Relaxed structures from a DFT study of Pt on Si's site next to interstitial Li in Si (Fd-3m)

They can include metastable forms, forms that only their symmetry keeps from distorting, and reference structures, such as a clean host or a free molecule. Many lattices were held, and may come from another functional. Learned potentials proposed many of the starting structures, and made any amorphous part.

A supercell with the defect (1 Li, 1 Pt and 63 Si atoms, charge +1), relaxed in r2SCAN:
65
Lattice="10.8884 0 0 0 0 10.8885 0 -10.8885 0" pbc="T T T"
Si 0.704 -10.188 0.709
Si 6.148 -10.174 0.656
Si 3.437 -7.463 0.656
Si 8.847 -7.482 0.676
Si 0.689 -4.779 0.686
Si 6.13 -4.765 0.676
Si 3.424 -2.019 0.708
Si 8.832 -2.034 0.685
Si 4.827 -8.783 1.979
Si 10.2 -8.844 2.04
Si 2.066 -6.136 2.034
Si 7.502 -6.109 2.032
Si 4.767 -3.412 2.039
Si 10.169 -3.442 2.009
Si 7.475 -0.656 2.034
Si 2.04 -0.684 2.123
Pt 3.467 -10.143 3.337
Si 8.842 -10.205 3.402
Si 0.706 -7.514 3.381
Si 6.149 -7.461 3.368
Si 3.405 -4.769 3.402
Si 8.841 -4.77 3.396
Si 0.617 -2.105 3.365
Si 6.098 -2.017 3.379
Si 7.475 -8.837 4.741
Si 4.773 -6.135 4.741
Si 2.041 -8.926 4.765
Si 10.215 -6.139 4.768
Si 2.033 -3.435 4.772
Si 7.471 -3.395 4.769
Li 2.001 -0.72 4.802
Si 4.683 -0.682 4.763
Si 10.176 -0.688 4.772
Si 6.097 -10.185 6.099
Si 3.425 -7.513 6.1
Si 8.834 -7.489 6.118
Si 0.669 -4.778 6.138
Si 6.121 -4.777 6.118
Si 8.833 -2.053 6.138
Si 0.619 -10.17 6.187
Si 3.44 -2.104 6.186
Si 4.765 -8.845 7.493
Si 10.169 -8.815 7.525
Si 2.038 -6.14 7.48
Si 7.485 -6.125 7.484
Si 4.795 -3.441 7.524
Si 10.199 -3.411 7.496
Si 2.033 -0.689 7.517
Si 7.47 -0.684 7.479
Si 6.129 -7.482 8.846
Si 3.404 -10.207 8.851
Si 8.839 -10.201 8.854
Si 0.689 -7.492 8.861
Si 3.411 -4.772 8.854
Si 8.842 -4.769 8.853
Si 0.669 -2.054 8.862
Si 6.119 -2.033 8.86
Si 2.065 -8.841 10.22
Si 7.5 -8.836 10.193
Si 4.774 -6.111 10.193
Si 10.211 -6.127 10.209
Si 2.037 -3.398 10.223
Si 7.483 -3.399 10.209
Si 4.769 -0.658 10.219
Si 10.213 -0.685 10.222

A supercell with the defect (1 Li, 1 Pt and 63 Si atoms, charge +1), relaxed in HSE06:
65
Lattice="10.8884 0 0 0 0 10.8885 0 -10.8885 0" pbc="T T T"
Si 0.707 -10.183 0.714
Si 6.15 -10.171 0.653
Si 3.438 -7.459 0.653
Si 8.847 -7.48 0.674
Si 0.689 -4.779 0.686
Si 6.129 -4.762 0.674
Si 3.426 -2.014 0.712
Si 8.831 -2.032 0.686
Si 4.833 -8.776 1.972
Si 10.198 -8.842 2.039
Si 2.066 -6.136 2.033
Si 7.504 -6.106 2.029
Si 4.766 -3.411 2.038
Si 10.169 -3.441 2.008
Si 7.474 -0.654 2.033
Si 2.035 -0.687 2.13
Pt 3.47 -10.143 3.336
Si 8.841 -10.205 3.402
Si 0.708 -7.518 3.379
Si 6.151 -7.459 3.366
Si 3.405 -4.77 3.401
Si 8.841 -4.769 3.397
Si 0.614 -2.109 3.373
Si 6.093 -2.014 3.377
Si 7.475 -8.836 4.739
Si 4.774 -6.135 4.739
Si 2.037 -8.934 4.768
Si 10.216 -6.141 4.767
Si 2.033 -3.439 4.774
Si 7.469 -3.392 4.766
Li 2.012 -0.738 4.811
Si 4.679 -0.687 4.77
Si 10.175 -0.689 4.773
Si 6.093 -10.182 6.098
Si 3.427 -7.517 6.096
Si 8.834 -7.49 6.117
Si 0.667 -4.78 6.139
Si 6.122 -4.778 6.116
Si 8.83 -2.053 6.139
Si 0.618 -10.179 6.188
Si 3.436 -2.11 6.193
Si 4.765 -8.844 7.494
Si 10.171 -8.815 7.522
Si 2.039 -6.143 7.477
Si 7.486 -6.124 7.482
Si 4.799 -3.442 7.526
Si 10.198 -3.411 7.495
Si 2.032 -0.692 7.521
Si 7.468 -0.682 7.478
Si 6.128 -7.48 8.844
Si 3.402 -10.207 8.852
Si 8.841 -10.202 8.852
Si 0.689 -7.492 8.861
Si 3.408 -4.77 8.852
Si 8.84 -4.769 8.854
Si 0.665 -2.056 8.865
Si 6.118 -2.032 8.861
Si 2.065 -8.839 10.219
Si 7.503 -8.834 10.189
Si 4.775 -6.107 10.189
Si 10.212 -6.125 10.207
Si 2.038 -3.394 10.226
Si 7.485 -3.396 10.208
Si 4.771 -0.655 10.219
Si 10.215 -0.683 10.226

A supercell with the defect (1 Li, 1 Pt and 63 Si atoms, charge +1), relaxed in PBEsol:
65
Lattice="10.8884 0 0 0 0 10.8885 0 -10.8885 0" pbc="T T T"
Si 0.708 -10.189 0.71
Si 6.146 -10.174 0.658
Si 3.437 -7.465 0.658
Si 8.846 -7.483 0.677
Si 0.69 -4.78 0.686
Si 6.129 -4.766 0.676
Si 3.423 -2.017 0.708
Si 8.831 -2.032 0.685
Si 4.819 -8.79 1.986
Si 10.201 -8.845 2.04
Si 2.067 -6.137 2.036
Si 7.501 -6.11 2.031
Si 4.767 -3.411 2.039
Si 10.165 -3.446 2.005
Si 7.474 -0.655 2.035
Si 2.045 -0.681 2.128
Pt 3.467 -10.142 3.337
Si 8.844 -10.206 3.402
Si 0.709 -7.515 3.383
Si 6.147 -7.463 3.366
Si 3.405 -4.767 3.402
Si 8.84 -4.771 3.396
Si 0.617 -2.106 3.359
Si 6.096 -2.015 3.381
Si 7.475 -8.838 4.739
Si 4.772 -6.136 4.739
Si 2.044 -8.932 4.763
Si 10.216 -6.138 4.768
Si 2.035 -3.429 4.771
Si 7.472 -3.394 4.768
Li 1.998 -0.722 4.805
Si 4.677 -0.678 4.76
Si 10.182 -0.687 4.771
Si 6.096 -10.186 6.096
Si 3.425 -7.514 6.097
Si 8.833 -7.488 6.116
Si 0.671 -4.775 6.137
Si 6.122 -4.777 6.116
Si 8.836 -2.052 6.136
Si 0.618 -10.163 6.188
Si 3.446 -2.104 6.187
Si 4.765 -8.845 7.493
Si 10.164 -8.811 7.529
Si 2.038 -6.14 7.479
Si 7.484 -6.126 7.485
Si 4.798 -3.445 7.528
Si 10.199 -3.411 7.496
Si 2.033 -0.688 7.512
Si 7.471 -0.683 7.478
Si 3.403 -10.207 8.848
Si 6.128 -7.483 8.847
Si 8.837 -10.201 8.856
Si 0.691 -7.492 8.861
Si 3.41 -4.773 8.855
Si 8.842 -4.769 8.854
Si 0.67 -2.053 8.86
Si 6.119 -2.031 8.86
Si 2.066 -8.842 10.22
Si 7.498 -8.837 10.194
Si 4.774 -6.112 10.194
Si 10.211 -6.128 10.21
Si 2.037 -3.397 10.222
Si 7.482 -3.4 10.21
Si 4.768 -0.656 10.219
Si 10.214 -0.685 10.222

A supercell with the defect (1 Li, 1 Pt and 63 Si atoms, charge +1), relaxed in RPBE:
65
Lattice="10.8884 0 0 0 0 10.8885 0 -10.8885 0" pbc="T T T"
Si 0.705 -10.189 0.709
Si 6.149 -10.176 0.654
Si 3.436 -7.462 0.654
Si 8.847 -7.482 0.677
Si 0.69 -4.781 0.686
Si 6.13 -4.765 0.676
Si 3.423 -2.02 0.708
Si 8.831 -2.032 0.685
Si 4.835 -8.776 1.971
Si 10.201 -8.845 2.04
Si 2.066 -6.137 2.036
Si 7.503 -6.108 2.031
Si 4.767 -3.412 2.04
Si 10.165 -3.446 2.005
Si 7.475 -0.656 2.035
Si 2.035 -0.69 2.119
Pt 3.472 -10.136 3.331
Si 8.844 -10.206 3.402
Si 0.706 -7.514 3.382
Si 6.151 -7.46 3.369
Si 3.405 -4.768 3.402
Si 8.841 -4.77 3.398
Si 0.614 -2.109 3.364
Si 6.098 -2.017 3.381
Si 7.475 -8.838 4.741
Si 4.772 -6.136 4.741
Si 2.034 -8.924 4.772
Si 10.216 -6.139 4.768
Si 2.034 -3.432 4.772
Si 7.472 -3.394 4.768
Li 1.999 -0.721 4.803
Si 4.685 -0.687 4.768
Si 10.178 -0.689 4.772
Si 6.096 -10.186 6.098
Si 3.424 -7.513 6.1
Si 8.833 -7.488 6.117
Si 0.67 -4.777 6.138
Si 6.122 -4.777 6.116
Si 8.834 -2.052 6.138
Si 0.615 -10.169 6.191
Si 3.441 -2.107 6.189
Si 4.765 -8.845 7.494
Si 10.165 -8.812 7.529
Si 2.038 -6.14 7.48
Si 7.485 -6.125 7.484
Si 4.798 -3.444 7.528
Si 10.199 -3.411 7.496
Si 2.033 -0.689 7.515
Si 7.47 -0.682 7.478
Si 3.404 -10.207 8.849
Si 6.129 -7.482 8.846
Si 8.838 -10.202 8.854
Si 0.691 -7.492 8.862
Si 3.409 -4.772 8.854
Si 8.842 -4.769 8.854
Si 0.669 -2.053 8.861
Si 6.119 -2.031 8.86
Si 2.065 -8.843 10.22
Si 7.501 -8.836 10.192
Si 4.774 -6.109 10.192
Si 10.211 -6.127 10.21
Si 2.037 -3.398 10.223
Si 7.483 -3.399 10.209
Si 4.768 -0.658 10.219
Si 10.213 -0.684 10.222
